First-principles data

crystal & symmetry & case & method & remark & calculated band gap E$_g$ [eV] & experiment \\
\hline
BiBrSe & P6$_3$mc & two-dimensional crystal, 3L & HSE06+D3 & - & 1.56 & bulk BiBrSe (Pnma): optical gap = 1.54 eV (light polarised E perpendicular to c) \\
BaCa$_3$O$_{12}$Ti$_2$Zr$_2$ & R3m & - & r²SCAN & - & 3.05 & - \\
CoFe$_4$Pt$_3$ & I4/mmm & (100) surface plane, thickness t = 9.4 Å & r²SCAN & - & 0.00 & - \\
Ti3AlO & Cmcm, #63 & (1 1 0)-oriented surface, thickness t = 5.8 Å & HSE06 & - & 0.00 & - \\
Al$_2$NiPt & Fm$\bar{3}$m & (110) surface plane, thickness t = 10.5 Å & HSE06 & - & 0.00 & - \\
GaLiO$_2$ & I$\bar{4}$2d & (110) surface plane, thickness t = 6.3 Å & HISS & - & 5.28 & bulk GaLiO2 (Pna21): band gap = 5.2 eV \\
CuFeZr$_3$ & C2/m & (100) surface plane, thickness t = 3.9 Å & HSE06 & - & 0.00 & - \\
ordered K$_{0.5}$Na$_{0.5}$C & Pnma & (010) surface plane, thickness t = 10.9 Å & HSE06 & - & 4.57 & - \\
AlAu$_8$ & C2/m & (100) surface plane, thickness t = 4.4 Å & HSE06 & - & 0.00 & - \\
SiZr$_2$ & I4/mmm & (100) surface plane, thickness t = 9.7 Å & HSE06 & - & 0.00 & bulk SiZr2 (tetragonal, I4/mcm): band gap = 0 eV (metallic, no gap) \\
ordered ZnS$_{0.25}$Te$_{0.75}$ & I$\bar{4}$2m & (100) surface plane, thickness t = 14.7 Å & HSE12s & doubtful: differences from other cells or methods may come from unequal k-meshes, smearings or other settings & 1.57 & - \\
Ca$_3$Ga$_4$Si$_2$ & - & (110)-oriented slab, ~8 Å thick, indexed on the ordered crystal's axes & HSE06 & - & 0.00 & - \\
Al$_5$Co$_2$Ir$_2$Ni & - & (110)-oriented slab, ~8 Å slab cut parallel to {101} of the tetragonal parent structure, with Pt occupying the outermost Al sites & BLYP & - & 0.00 & - \\
LaRuSn & - & (001)-oriented slab, ~10 Å thick, indexed on the ordered crystal's axes & PBEsol & - & 0.00 & - \\
Ag$_2$NbPd$_5$ & Fmmm & - & HSE06 & - & 0.00 & - \\
CuPd$_3$Pt$_2$ & P4/mmm & - & HSE12s & - & 0.00 & - \\
AlRu$_4$Ta$_2$Ti & - & (110)-oriented slab, approximately 9 Å thick & PBEsol & - & 0.00 & - \\
Nb$_3$Pt$_2$Ti$_4$ & P$\bar{3}$m1 & (0001) surface plane, thickness t = 8.4 Å & HSE06 & - & 0.00 & - \\
CoTeS & P3m1 & sheet, 2 layers & rVV10 & - & 0.00 & - \\
FeGa$_2$Y$_8$ & C2/m & (110) surface plane, thickness t = 4.8 Å & r²SCAN & - & 0.00 & - \\
CsNaCdO2 & C2/c & - & evGW@r2SCAN & - & 3.48 & - \\
CsI$_3$Zn & C2/m & (001) surface plane, thickness t = 12.3 Å & HSE06 & - & 4.50 & - \\
Al$_4$GePt & P4/mmm & (101) surface plane, thickness t = 13.8 Å & HSE06 & - & 0.00 & - \\
HfNbZr$_3$ & - & (010)-oriented slab, roughly 14 angstroms thick, using the ordered phase's crystallographic axes, outermost zirconium atoms replaced by tantalum & r²SCAN & - & 0.00 & - \\
AgCuIn2Bi2 & F222 & (110) surface, 7.2 Å film & PBEsol & - & 0.00 & - \\
ScTi$_3$ & Pmmn & (001) surface plane, thickness t = 10.4 Å & HSE06 & - & 0.00 & - \\
BeGeSb$_2$ & I$\bar{4}$2d & - & LDA & - & 0.00 & - \\
InSc$_3$Zn$_2$ & P4/mmm & (101) surface plane, thickness t = 9.5 Å & HSEsol & - & 0.00 & - \\
ordered MgAs$_{0.5}$P$_{3.5}$ & P1 & - & GW (G₀W₀@r2SCAN) & - & 1.19 & - \\
Zr2Nb3TaGe4 & Pm & - & PBEsol & - & 0.00 & - \\
Li2PtAl & F-43m & (110) surface, 12.7 Å film & PBEsol & - & 0.00 & - \\
C$_4$CoRuSc$_2$ & P$\bar{4}$m2 & - & HISS & - & 0.00 & - \\